With r2SCAN+rVV10, we obtain for the etch step (*Si)GeH3 + *Si-H → *Si + *Si + GeH4(g) (GeH4 leaving, with a neighbour's H; once the site has reacted with 2 H2) on (2×1) Si₀.₅Ge₀.₅(100) with one hydrogen atom chemisorbed on each atom of the surface dimers (initial coordination shell of the reacting Ge: 3 H at 1.53, 1.53 and 1.54 Å plus 1 Si at 2.39 Å, scissile bond 2.39 Å, supercell area 1.22 nm²) (remark: its k-points omit Γ, so the gap may be too wide; may include the relief of strain in an etched pit; one random arrangement of the alloy) a vacuum-aligned highest occupied level of the product slab, free of gaseous products of -5.16 eV and a slab LUMO energy vs. vacuum after reaction, with any gas-phase product removed of -4.45 eV.
Calculations on a surface Rh atom (bonded to 9 Rh, and to Cl and Al of the adsorbate; 0.1 Å above the adsorbate-free surface's top heavy atom; one of 2 alike) beside intact adsorbed AlCl3 on clean Rh(111) (surface coverage 1.01 nm⁻²) with r2SCAN on r2SCAN+rVV10 geometries (remark: at best metastable, as a reacted form is lower) yield a Bader charge on Rh in the ground state of 0.00 e and a q_Bader(Rh) with the core hole (hole charge included) of -0.10 e.
Calculations on P_S in a puckered SnS single layer without substrate with r2SCAN+rVV10+SOC (remark: such values missed their lab check) yield an ε(0/+) − E_v of 0.24 eV, an E_c − ε(0/+) of 1.55 eV, a (+1/0) transition level referenced to vacuum of -4.72 eV, an ε(-/0) − E_v of 0.53 eV, an E_c − ε(-/0) of 1.26 eV and a (0/-1) transition level referenced to vacuum of -4.44 eV.
Calculations on the Σ43 (335)[1-10] symmetric tilt grain boundary in rock-salt TaC with RPBE (remark: not checked against measurements) yield a work of separation (W_sep) of 4.14 J/m².